First-principles data

| Formula | Symmetry | Method | Result |
|---|---|---|---|
| orthorhombic VErO3 | #62 | r2SCAN+U | net moment without 4f moments 2 μB per formula unit; magnetisation without 4f moments 0.42 T |
| Dy3FeGaS7 | P63 | r²SCAN | net moment without 4f moments 0.00 μB per formula unit |